compound  symmetry  system  theory  remark  result  expt.
tetragonal Bi2OS2  P4/nmm  2D sheet, 1-layer  HSE06@PBE  -  electron affinity 3.9 eV  -
monoclinic Cu2NCl  C2  (1 0 0) surface, d_slab = 9.5 Å  DFT-PBEsol  -  electron affinity 5.6 eV  -
trigonal Sc2Ge2SeS4  P3m1  -  DFT (LDA)  -  average electron effective mass 0.32 m_0  -
ThPd2H2  P6/mmm  (11-20) surface, 9.2 Å film  r2SCAN+SOC  -  work function Φ 3.9 eV  -
MgSiO3  Imm2  Al substituting for Si (site 1 of 2), 16.7% Al  DFT (LDA)  doubtful  M_tot per cell 0.000 μ_B; highest spin magnetic moment among all atomic sites 0.000 μ_B  -
tetragonal Al2Cu2Ti3  I4mm  -  DFT-r2SCAN  -  N(E) within ~0.4 eV of E_F 0.636 states/eV per atom  -
ScInN2  R-3m  (11-20) surface, 8.2 Å film  DFT (LDA)  -  electron affinity 4.0 eV  -
tetragonal Zn2TeSe  P-4m2  -  DFT-PBE  -  calculated largest gap near E_F 1.033 eV; calculated energy separation between the highest filled and lowest empty states 1.033 eV  ZnSe0.5Te0.5 (alloy, F-43m): band gap = 2.12 eV
InGa3N4  Pm  neutral Ga vacancy (site 3 of 3), 32-atom cell, from the pure elements  MACE-MPA-0 (machine-learned potential)  -  defect formation enthalpy ΔH_f 6.0 eV  -
scheelite-type thorium orthogermanate  -  (0 0 1) surface, d_slab = 8.6 Å  DFT (LDA)  -  calculated VBM–CBM gap 3.8 eV  -
cubic Sn3SiGe4  P-43m  B_Sn, 1 in every 12 substituted  DFT-PBE  -  energy of substitution 1.1 eV  -
rhombohedral Al4PAs2Sb  R3m  (11-20) surface, d_slab = 10.2 Å  DFT-PBEsol  -  calculated VBM–CBM gap 0.4 eV  -
trigonal ZnMgTe2  P3m1  (11-20) surface, d_slab = 4.4 Å  HSE06@PBE  -  ionization energy 6.3 eV  -
monoclinic indium orthotantalate  -  (0 0 1) surface, d_slab = 10.3 Å  DFT-r2SCAN  -  average nearest-neighbor distance ⟨d_NN⟩ 1.937 angstrom; z_max − z_min of the slab's atomic positions 9.470 angstrom; minimum distance between any two atoms 1.817 angstrom  -
Mg16ScAl12  I-43m  In substituting for Mg (16-fold site), 1 in 16  DFT (LDA)  doubtful: it includes the strain energy of another functional's geometry  energy of substitution 0.0 eV  -
LaB6  Pm-3m  (111) surface, 7.2 Å film  DFT-PBEsol  doubtful  N(E) within ~0.2 eV of E_F 0.112 states/eV per atom  -